First-principles data

According to DFT (r2SCAN), cubic Os₂Zr₄N (211) in Fd-3m has a surface energy of 2.31 J/m2.